DFT results

Hg4S2SeTe (space group No. 121), bismuth atom occupying a tellurium lattice site, substituted fraction x = 1/4 by PBEsol (remark: doubtful) -> total spin moment per cell 0.249 μB, max. atomic spin moment m_s 0.055 μB
Rh2O3(II)-type Fe2O3 (space group Pbcn), P substituting for O (site 1 of 2), 1 in 24 by r2SCAN+rVV10 (remark: doubtful: the run may have ended in a false, metastable or unconverged electronic or spin state) -> total spin moment per cell 65 μB
MnLa2MgO6 (space group No. 148), lithium atom occupying a magnesium lattice site, substituted fraction x = 1/4 by r2SCAN+rVV10 -> total spin moment per cell 11 μB, max. atomic spin moment m_s 2.515 μB
sulphotsumoite (Bi3Te2S), chromium atom occupying a bismuth lattice site (next to 3 Bi), substituted fraction x = 1/18 by LDA+U (remark: doubtful: the moment doesn't fit the electron count, so bands are partly filled on this k-mesh) -> total spin moment per cell 3.298 μB, max. atomic spin moment m_s 4.062 μB
MnSr2S2F2 (space group No. 115), iron atom occupying a manganese lattice site, substituted fraction x = 1/4 by r2SCAN+rVV10 -> total spin moment per cell 1 μB, max. atomic spin moment m_s 4.221 μB
K3Ta2FeO9 (space group P-3m1), neutral O vacancy (next to 1 Fe and 1 Ta), 30-atom cell by r2SCAN+rVV10 -> total spin moment per cell 8 μB, max. atomic spin moment m_s 3.104 μB
Sc5Cu5O13 (space group P1), Y substituting for Sc (site 3 of 5), 20% Y by r2SCAN+D3(BJ)-ATM -> total spin moment per cell 2 μB, max. atomic spin moment m_s 0.596 μB
AlGa3NP3 (space group No. 156), neutral native gallium interstitial, cell size N_atoms = 32 by r²SCAN (remark: doubtful) -> total spin moment per cell 0.112 μB, max. atomic spin moment m_s 0.030 μB
SiO2 (space group No. 19), iron atom occupying a silicon lattice site (site 2 of 2), substituted fraction x = 1/8 by r²SCAN -> total spin moment per cell 4 μB, max. atomic spin moment m_s 3.093 μB
wolframite-type WMgO4, manganese atom occupying a tungsten lattice site, substituted fraction x = 1/4 by r2SCAN-L -> total spin moment per cell 1 μB, max. atomic spin moment m_s 1.087 μB
InGa4BP6 (space group P1), neutral P vacancy (site 4 of 6), 24-atom cell by PBEsol (remark: doubtful) -> total spin moment per cell 0.391 μB, max. atomic spin moment m_s 0.033 μB
ZnCdI4 (space group No. 115), gallium atom occupying a zinc lattice site, substituted fraction x = 1/4 by rVV10 (remark: doubtful) -> total spin moment per cell 0.101 μB, max. atomic spin moment m_s 0.025 μB
Au4Tl2S3 (space group No. 59), nickel atom occupying a gold lattice site (site 2 of 2), substituted fraction x = 1/16 by r2SCAN+rVV10 -> total spin moment per cell 1 μB, max. atomic spin moment m_s 0.773 μB
TiCaO3 (space group No. 74), neutral titanium monovacancy, cell size N_atoms = 40 by LDA+U (remark: doubtful: the moment doesn't fit the electron count, so bands are partly filled on this k-mesh) -> total spin moment per cell 3.828 μB, max. atomic spin moment m_s 0.575 μB
NaZr2TiF11 (space group C2/m), S substituting for F (site 1 of 5), 1 in 22 by r²SCAN -> total spin moment per cell 3 μB, max. atomic spin moment m_s 1.197 μB
Ta2SrBa3O9 (space group No. 164), carbon atom occupying an oxygen lattice site (6-fold site), doped with 11.1% carbon by r²SCAN -> total spin moment per cell 2 μB
InGaAl4As6 (space group P3m1), neutral As-on-Ga antisite, 48-atom cell by PBEsol (remark: doubtful) -> total spin moment per cell 0.178 μB, max. atomic spin moment m_s 0.016 μB
CuBa2O2F (space group No. 166), magnesium atom occupying a copper lattice site, substituted fraction x = 1/7 by BEEF-vdW -> total spin moment per cell 0.998 μB, max. atomic spin moment m_s 0.046 μB
Al2GaSc3N6 (space group No. 156), carbon atom occupying a nitrogen lattice site (site 6 of 6), substituted fraction x = 1/18 by r²SCAN -> total spin moment per cell 1 μB, max. atomic spin moment m_s 0.510 μB
TaNbO5 (space group Cc), Re substituting for Ta, 1 in 4 by AK13 -> total spin moment per cell 2 μB
Y5LaN6 (space group No. 12), gadolinium atom occupying a lanthanum lattice site, substituted fraction x = 1/4 by PBEsol -> total spin moment per cell 7 μB, max. atomic spin moment m_s 6.877 μB
Na2MnSnSe4 (space group P-4), neutral Cu interstitial, 32-atom cell by B1WC (remark: doubtful) -> total spin moment per cell 1 μB
Cs2RuCl6 (space group Fm-3m), Rb substituting for Cs, 1 in 8 by r2SCAN+rVV10 -> total spin moment per cell 8 μB
AlScO3 perovskite (space group No. 62), silver atom occupying an aluminum lattice site, substituted fraction x = 1/8 by LAK -> total spin moment per cell 2 μB, max. atomic spin moment m_s 0.807 μB
LiNbO3-type TiZnO3, vanadium atom occupying a titanium lattice site, substituted fraction x = 1/8 by r2SCAN+rVV10 -> total spin moment per cell 1 μB, max. atomic spin moment m_s 0.848 μB
Sr3GeO5 (space group No. 215), neutral germanium monovacancy, cell size N_atoms = 36 by r²SCAN -> total spin moment per cell 4 μB, max. atomic spin moment m_s 0.694 μB
SnTl2MgS4 (space group No. 121), bismuth atom occupying a tin lattice site, substituted fraction x = 1/4 by PBEsol -> total spin moment per cell 0.925 μB, max. atomic spin moment m_s 0.144 μB
zircon VScO4, gallium atom occupying a vanadium lattice site, substituted fraction x = 1/8 by mTASK -> total spin moment per cell 2 μB, max. atomic spin moment m_s 0.383 μB
AgCo4Ta (space group No. 216), copper atom occupying a silver lattice site, substituted fraction x = 1/4 by r²SCAN (remark: doubtful) -> total spin moment per cell 21.37 μB
chalcopyrite GaAgS2, manganese atom occupying a silver lattice site, substituted fraction x = 1/8 by PBEsol (remark: doubtful: the moment doesn't fit the electron count, so bands are partly filled on this k-mesh) -> total spin moment per cell 4.202 μB, max. atomic spin moment m_s 3.729 μB
CdNa2GeSe4 (space group No. 82), antimony atom occupying a germanium lattice site, substituted fraction x = 1/4 by r2SCAN+D3(BJ) -> total spin moment per cell 1 μB, max. atomic spin moment m_s 0.150 μB
VSe (space group No. 63), platinum atom occupying a vanadium lattice site, substituted fraction x = 1/16 by r²SCAN (remark: doubtful) -> total spin moment per cell 4.997 μB, max. atomic spin moment m_s 2.564 μB